First-principles data

alpha-cristobalite SiO$_{2}$ (101) surface, single silanol coverage 4.9 /nm², reaction O-Ta(NMe2)4* + H2O → O-Ta(NMe2)3(OH)* + HNMe2 (co-reactant's ligand exchange; following O-H* + Ta(NMe2)5 → O-Ta(NMe2)4* + HNMe2; the grafted Ta is bonded to one O of the surface), 1.63 nm² simulation cell
functional: transition-state theory on HSE06-D3(BJ)//r²SCAN+rVV10
remark: r2SCAN+rVV10 missed its lab check on barriers
log10 of the reaction rate per free site in s⁻¹ from the gas at 1 Torr and 100 °C: 5.1
log10 of the reaction rate per free site in s⁻¹ from the gas at 1 Torr and 200 °C: 4.4
log10 of the reaction rate per free site in s⁻¹ from the gas at 1 Torr and 300 °C: 3.9
log10 of the reaction rate per free site in s⁻¹ from the gas at 1 Torr and 400 °C: 3.6
common logarithm of the rate constant in s⁻¹ for the adsorbed reactant to cross the barrier at 100 °C: 7.7
common logarithm of the rate constant in s⁻¹ for the adsorbed reactant to cross the barrier at 200 °C: 8.6

Si(001) surface with a 2×1 surface unit cell and H termination, reaction Si3H8(g) + H* → Si2H5* + SiH4(g) (exchange with a surface group; the molecule's Si atom gives one of its own H atoms to the leaving group, and takes the surface's) at a surface Si atom, 2.36 nm² simulation cell
functional: transition-state theory on HSE06-D3(BJ)//r²SCAN+rVV10
remark: not checked against measurements
log10 of the reaction rate per free site in s⁻¹ from the gas at 1 Torr and 400 °C: -6.4
log10 of the reaction rate per free site in s⁻¹ from the gas at 1 Torr and 600 °C: -4.6
log10 of the reaction rate per free site in s⁻¹ from the gas at 1 Torr and 800 °C: -3.4
log10 of the reaction rate per free site in s⁻¹ from the gas at 1 Torr and 1000 °C: -2.6
common logarithm of the rate constant in s⁻¹ for the adsorbed reactant to cross the barrier at 400 °C: 1.0
common logarithm of the rate constant in s⁻¹ for the adsorbed reactant to cross the barrier at 600 °C: 3.7